Simulation summary

Compound & System & Theory & Remark & Result \\
\hline
Ir(CH2CH)(C2H4)* dissociation into Ir(C2H4)* and CH2CH* on Ir(100) & - & harmonic transition-state theory on rev-vdW-DF2 & this method missed its lab check on barriers & log10 of the forward rate constant in s⁻¹ (200 °C) 10.2; log10 of the forward rate constant in s⁻¹ (300 °C) 10.6; log10 of the forward rate constant in s⁻¹ (400 °C) 10.9; log10 of the backward rate constant in s⁻¹ (300 °C, per site at unit coverages) 8.1 \\
the reaction Mo(C6H6)2* → Mo(C6H6)* + C6H6* on Mo(321) precovered with 10.8 H per nm² & 1.67 nm² cell & harmonic transition-state theory on optB88-vdW//rev-vdW-DF2 & the same calculation in rev-vdW-DF2 missed its lab check on clean surfaces' barriers; an adsorbate's ring lies on the surface, and has nearly left its metal; no saddle, and the path may rise further; may be too fast, as any rise to the separated fragments isn't counted & log10 of the forward rate constant in s⁻¹ (200 °C) 9.1; log10 of the forward rate constant in s⁻¹ (300 °C) 9.8; log10 of the forward rate constant in s⁻¹ (400 °C) 10.3 \\
transfer of one hydrogen atom from CH3OH* to the surface, leaving CH2OH*, on Rh(111) initially covered with 1.9 Cp rings/nm² & cell cross-section 1.57 nm^2 & harmonic transition-state theory on r²SCAN+rVV10//rev-vdW-DF2 & the same calculation in rev-vdW-DF2 missed its lab check on clean surfaces' barriers; the slab's lower magnetic state isn't used & log10 of the forward rate constant in s⁻¹ (200 °C) 6.9; log10 of the forward rate constant in s⁻¹ (300 °C) 7.7; log10 of the forward rate constant in s⁻¹ (400 °C) 8.4; log10 of the backward rate constant in s⁻¹ (300 °C, per site at unit coverages) 6.3 \\
loss of one H atom from adsorbed HCHO to the Ru(0001) surface, leaving HCO* and H*, at a PF3 precoverage of 2.9 per nm² & cell cross-section 1.02 nm^2 & harmonic transition-state theory on r²SCAN+rVV10//rev-vdW-DF2 & the same calculation in rev-vdW-DF2 missed its lab check on clean surfaces' barriers & log10 of the forward rate constant in s⁻¹ (200 °C) 13.0; log10 of the forward rate constant in s⁻¹ (300 °C) 13.1; log10 of the forward rate constant in s⁻¹ (400 °C) 13.1; log10 of the backward rate constant in s⁻¹ (300 °C, per site at unit coverages) 8.3 \\
reaction Co(acac)2* → Co(acac)* + acac* on Si-terminated CoSi2(111) precovered with 5.4 Cl per nm² & 1.49 nm² cell, acac: acetylacetonate & harmonic transition-state theory on r²SCAN+rVV10//rev-vdW-DF2 & the same calculation in rev-vdW-DF2 missed its lab check on clean surfaces' barriers; a lower path may have been missed; DFT didn't follow the whole path; may be too fast, as any rise to the separated fragments isn't counted; may be bound too weakly, as this method favours another spin & log10 of the forward rate constant in s⁻¹ (200 °C) 13.0; log10 of the forward rate constant in s⁻¹ (300 °C) 13.1; log10 of the forward rate constant in s⁻¹ (400 °C) 13.1; log10 of the reaction probability per collision from the gas (300 °C, if the layer doesn't block it) 0.0 \\